r2SCAN meta-GGA gives substitutional Ta on the Zr site (Ta<sub>Zr</sub>) in ZrTiIr<sub>2</sub>Co<sub>2</sub>Zn<sub>2</sub> in P-4m2, no. 115 (site fraction 1/4) a substitution energy of 0.34 eV.
PET-OMat-S (machine-learned potential) gives substitutional Ag on the Ge site (Ag<sub>Ge</sub>) (site 2 of 2) in HfGe<sub>3</sub>O<sub>8</sub> in P2/m, no. 10 (site fraction 1/12) a substitution energy of 6.45 eV.
r2SCAN meta-GGA predicts that substitutional S on the Te site (S<sub>Te</sub>) in Sc<sub>2</sub>TeSe in R3m, no. 160 (site fraction 1/7) has a substitution energy of -0.95 eV.
rMS-RPBEl predicts that Ba substituting for Ca in cubic CaSiO3 perovskite in Pm-3m (1 in 8) (remark: doubtful: it includes the strain energy of another functional's geometry) has a substitution energy of 1.87 eV.
PET-OMAD-S (machine-learned potential) gives substitutional Pb on the In site (Pb<sub>In</sub>) (next to 6 Au and 4 Cu) in Au<sub>3</sub>CuIn<sub>2</sub> in P4mm, no. 99 (site fraction 1/8) a substitution energy of 0.77 eV.
r2SCAN+D3(BJ)-ATM predicts that substitutional Zr on the Al site (Zr<sub>Al</sub>) (site 2 of 2) in CaAl<sub>2</sub>O<sub>4</sub> in P2<sub>1</sub>/m, no. 11 (site fraction 1/8) has a substitution energy of 3.23 eV.
r2SCAN+D3(BJ) predicts that substitutional Bi on the Se site (Bi<sub>Se</sub>) in 2H-NbSe<sub>2</sub> (site fraction 1/36) has a substitution energy of 1.87 eV.
r2SCAN+D3(BJ)-ATM predicts that substitutional As on the Te site (As<sub>Te</sub>) (next to 2 Sb and 1 Sc) in ScSbSe<sub>2</sub>Te in P1, no. 1 (site fraction 1/6) has a substitution energy of 0.99 eV.
r2SCAN meta-GGA gives substitutional Ga on the In site (Ga<sub>In</sub>) (11-fold site) in Ni<sub>4</sub>Ag<sub>3</sub>In<sub>3</sub> in P-3m1, no. 164 (site fraction 1/9) a substitution energy of 0.04 eV.
DFT (PBEsol) predicts that P substituting for S (6-fold site) in AgBi2S3F in P21/m (1 in 12) has a substitution energy of 1.37 eV.
vdW-DF2 gives substitutional Te on the Cl site (Te<sub>Cl</sub>) (next to 6 Cs) in Cs<sub>3</sub>Ag<sub>2</sub>Cl<sub>3</sub>Br<sub>2</sub> in Fmmm, no. 69 (site fraction 1/9) (remark: doubtful: it includes the strain energy of another functional's geometry) a substitution energy of 3.17 eV.
HSE06 hybrid DFT gives substitutional Li on the Ag site (Li<sub>Ag</sub>) (13-fold site) in Pd<sub>2</sub>Ag<sub>7</sub> in P-62m, no. 189 (site fraction 1/21) a substitution energy of -0.62 eV.
r2SCAN+rVV10 gives substitutional Sn on the Pt site (Sn<sub>Pt</sub>) in alpha-Pt<sub>2</sub>Si (site fraction 1/16) (remark: doubtful) a substitution energy of 3.23 eV.
HSE06 hybrid DFT predicts that substitutional Mg on the Zn site (Mg<sub>Zn</sub>) in HfPd<sub>9</sub>Zn<sub>2</sub> in P4/mmm, no. 123 (site fraction 1/4) has a substitution energy of -0.65 eV.
TM gives substitutional Au on the Pt site (Au<sub>Pt</sub>) (8-fold site) in Y<sub>2</sub>HfPt<sub>3</sub>Si<sub>4</sub> in P-4m2, no. 115 (site fraction 1/9) (remark: doubtful: it includes the strain energy of another functional's geometry) a substitution energy of 1.10 eV.
HSE06 hybrid DFT predicts that As substituting for Bi in PbBiO2Cl in P21/m (1 in 8) has a substitution energy of 0.51 eV.
HSE06 hybrid DFT predicts that substitutional Ti on the Nb site (Ti<sub>Nb</sub>) in SrAlNbO<sub>5</sub> in C2/c, no. 15 (site fraction 1/4) (remark: doubtful: it includes the strain energy of another functional's geometry) has a substitution energy of 2.29 eV.
vdW-DF2 predicts that substitutional Ge on the Si site (Ge<sub>Si</sub>) in ZrCo<sub>3</sub>Si<sub>2</sub> in P6/mmm, no. 191 (site fraction 1/12) (remark: doubtful: it includes the strain energy of another functional's geometry) has a substitution energy of 0.94 eV.
SOGGA11 predicts that substitutional Te on the As site (Te<sub>As</sub>) in Li<sub>2</sub>ThAs<sub>2</sub> in P-3m1, no. 164 (site fraction 1/18) (remark: doubtful: it includes the strain energy of another functional's geometry) has a substitution energy of -0.03 eV.
HSE06 hybrid DFT gives substitutional Re on the Mn site (Re<sub>Mn</sub>) (site 1 of 3) in MnGa in R-3m, no. 166 (site fraction 1/13) (remark: doubtful: it includes the strain energy of another functional's geometry) a substitution energy of -0.79 eV.
DFT (PBEsol) gives substitutional W on the Nb site (W<sub>Nb</sub>) in NbAs<sub>2</sub> in C2/m, no. 12 (site fraction 1/16) (remark: doubtful) a substitution energy of 1.30 eV.
HSE06 hybrid DFT predicts that Co substituting for Fe in ScFe4Ga in F-43m (1 in 16) (remark: doubtful: it includes the strain energy of another functional's geometry) has a substitution energy of -0.46 eV.
DFT-LDA predicts that Cs substituting for Ba in scheelite-type BaWO4 in I41/a (1 in 4) (remark: doubtful: it includes the strain energy of another functional's geometry) has a substitution energy of 5.92 eV.
HSE06 hybrid DFT gives substitutional Pt on the Cu site (Pt<sub>Cu</sub>) in PdCu<sub>4</sub>Sb in F-43m, no. 216 (site fraction 1/16) a substitution energy of -0.33 eV.